Calculated properties

ordered Sn$_{0.25}$Ge$_{0.75}$ (Imm2), (010)-oriented surface, H-passivated thin film, t = 13.7 Å by r2SCAN+D3(BJ) => N(E) within ~0.2 eV of E$_F$ 0.021 states/eV per atom
Hf$_2$Zn$_2$Ga (Cmmm), (110)-oriented surface, 8.0 Å thin film by SCAN+rVV10 => N(E) within ~0.2 eV of E$_F$ 0.811 states/eV per atom
RuRh3 (P63/mmc), (0001) surface, 8.6 Å film by LDA => N(E) within ~0.2 eV of E$_F$ 1.519 states/eV per atom
Cu7Al3 (C2/m), (100) surface, 19.2 Å film by HSE06 => N(E) within ~0.2 eV of E$_F$ 0.235 states/eV per atom
Rh$_2$Sn (Pnma), (110)-oriented surface, 6.7 Å thin film by PBEsol => N(E) within ~0.2 eV of E$_F$ 1.023 states/eV per atom
VIr$_3$In$_2$ (P4/mmm), (110)-oriented surface, 6.2 Å thin film by PBEsol => N(E) within ~0.2 eV of E$_F$ 0.989 states/eV per atom
Ag$_5$Ga$_4$ (I4/mmm) by HSE06 => N(E) within ~0.2 eV of E$_F$ 0.226 states/eV per atom
Fe$_4$Pt$_4$Ni (I4/mmm), (100)-oriented surface, 12.1 Å thin film by HISS => N(E) within ~0.2 eV of E$_F$ 0.217 states/eV per atom, electron spin polarization in an energy window around E$_F$ -0.83 %, largest local magnetic moment (spin contribution) 3.417 Bohr magnetons
Ta2Al (I4/mcm), (101) surface, 17.8 Å film by r2SCAN => N(E) within ~0.2 eV of E$_F$ 0.639 states/eV per atom
BaMgPt$_2$Al (I$\bar{4}$m2), (100)-oriented surface, 6.4 Å thin film by MVS => N(E) within ~0.2 eV of E$_F$ 0.494 states/eV per atom
Ba$_6$Mg$_5$Ag (Cmmm), (100)-oriented surface, 9.0 Å thin film by r2SCAN => N(E) within ~0.2 eV of E$_F$ 1.086 states/eV per atom
MgCu$_5$, (110)-cut slab, ~10 Å thick ({311} of the parent cubic lattice), outermost Cu replaced by Au by r2SCAN => N(E) within ~0.2 eV of E$_F$ 0.261 states/eV per atom
Sn$_3$AsTe$_2$, (110)-cut slab, approximately 12 Å thick, indexed in the ordered unit cell, with Ti on the outermost Sn sites by PBEsol (remark: doubtful) => N(E) within ~0.2 eV of E$_F$ 0.627 states/eV per atom
Ta$_2$Pt$_4$Ni$_3$ (C2/m), (001)-oriented surface, 22.6 Å thin film by SG4 => N(E) within ~0.2 eV of E$_F$ 0.833 states/eV per atom
Zr$_4$AuGa (P4/mcc), (101)-oriented surface, 6.3 Å thin film by r2SCAN+SOC => N(E) within ~0.2 eV of E$_F$ 1.155 states/eV per atom
Ba$_3$Ge$_4$ (Immm), (010)-oriented surface, 5.0 Å thin film by optB88-vdW => N(E) within ~0.2 eV of E$_F$ 0.841 states/eV per atom
MnFeGe (Pmmn), (010)-oriented surface, 3.8 Å thin film by r2SCAN (remark: doubtful) => N(E) within ~0.2 eV of E$_F$ 0.568 states/eV per atom, electron spin polarization in an energy window around E$_F$ -21.95 %
TeSe (P2$_1$2$_1$2$_1$), (010)-oriented surface, 9.9 Å thin film by LDA => N(E) within ~0.2 eV of E$_F$ 0.304 states/eV per atom
V (Im-3m), (111) surface, 12.0 Å film by PBEsol => N(E) within ~0.2 eV of E$_F$ 1.624 states/eV per atom
Ca6Mg5Al (Immm), (001) surface, 8.2 Å film by PBEsol => N(E) within ~0.2 eV of E$_F$ 0.909 states/eV per atom
RhCoP (P4/nmm) by PBEsol => N(E) within ~0.2 eV of E$_F$ 0.776 states/eV per atom
MgY$_2$Se$_3$, (001)-cut slab, approximately 9 Å thick, indexed in the ordered unit cell, with Sc on the outermost Y sites by LDA => N(E) within ~0.2 eV of E$_F$ 0.681 states/eV per atom
Co$_3$Pt$_3$Ni$_2$ (Immm), (100)-oriented surface, 7.3 Å thin film by HSE06 => N(E) within ~0.2 eV of E$_F$ 0.281 states/eV per atom, electron spin polarization in an energy window around E$_F$ -19.99 %, largest local magnetic moment (spin contribution) 2.366 Bohr magnetons
TaW$_4$Mo$_4$, (100)-cut slab, approximately 10 Å thick, indexed in the ordered unit cell, with Cr on the outermost Mo sites by PBEsol => N(E) within ~0.2 eV of E$_F$ 0.879 states/eV per atom, electron spin polarization in an energy window around E$_F$ -15.08 %, largest local magnetic moment (spin contribution) 2.545 Bohr magnetons
CaAu$_3$Zn$_3$ (P6$_3$/m), (0001)-oriented surface, 8.4 Å thin film by HSE06 => N(E) within ~0.2 eV of E$_F$ 0.331 states/eV per atom
Mg$_5$VRh$_6$ (Cmmm), (010)-oriented surface, 12.9 Å thin film by N12 => N(E) within ~0.2 eV of E$_F$ 0.466 states/eV per atom
MgEr$_2$ (I4/mmm) by PBEsol+SOC => N(E) within ~0.2 eV of E$_F$ 4.857 states/eV per atom, largest local magnetic moment (spin contribution) 2.239 Bohr magnetons, largest single-atom μ$_{orb}$ (magnitude) 3.238 Bohr magnetons
Zr$_4$PtGa (I422) by r2SCAN+SOC => N(E) within ~0.2 eV of E$_F$ 0.918 states/eV per atom
ordered HfAs$_{0.5}$P$_{0.5}$ (P6$_3$/mmc) by r2SCAN => N(E) within ~0.2 eV of E$_F$ 0.226 states/eV per atom
Ti$_3$Ir$_2$Zn$_3$ (P$\bar{6}$2m) by r2SCAN => N(E) within ~0.2 eV of E$_F$ 0.565 states/eV per atom
NiCu$_3$ (P4/mmm), (110)-oriented surface, 8.8 Å thin film by HSE06 => N(E) within ~0.2 eV of E$_F$ 0.328 states/eV per atom
ThCr2Si2-type LaCo2P2 (I4/mmm), (101) surface, 3.5 Å film by PBEsol => N(E) within ~0.2 eV of E$_F$ 0.939 states/eV per atom, electron spin polarization in an energy window around E$_F$ -36.52 %, largest local magnetic moment (spin contribution) 0.290 Bohr magnetons